PBEsol run on Ag2CuSbSe4 (I-42m) (remark: without LO-TO splitting) finished: highest zone-center phonon frequency = 203 cm⁻¹
PET-MAD-S 1.6 (machine-learned potential) run on Pt3Pd2Zn4 (P-3m1) (remark: without LO-TO splitting) finished: highest zone-center phonon frequency = 218 cm⁻¹
Stillinger-Weber (force field) run on trigonal mercury zinc sulfide (HgZn2S3) (P3m1, no. 156) (remark: without LO-TO splitting) finished: highest zone-center phonon frequency = 456 cm⁻¹
PBEsol run on tetragonal copper zirconium phosphide (CuZrP2) (P4/nmm, no. 129) (remark: without LO-TO splitting) finished: highest zone-center phonon frequency = 360 cm⁻¹
PET-OMAD-S+D3(BJ) (machine-learned potential) run on trigonal CdZn2Se2Te (P3m1, no. 156) (remark: without LO-TO splitting) finished: highest zone-center phonon frequency = 235 cm⁻¹
PBEsol run on tetragonal intermetallic Fe3Co2Pd (P4/mmm, no. 123) (remark: without LO-TO splitting) finished: highest zone-center phonon frequency = 276 cm⁻¹
PBEsol run on monoclinic intermetallic Fe2Ir5Ni2 (C2/m, no. 12) (remark: not the ground state; without LO-TO splitting) finished: highest zone-center phonon frequency = 251 cm⁻¹
PBEsol run on monoclinic strontium copper tantalum sulfide (SrCuTaS4) (P21/m, no. 11) (remark: without LO-TO splitting) finished: highest zone-center phonon frequency = 447 cm⁻¹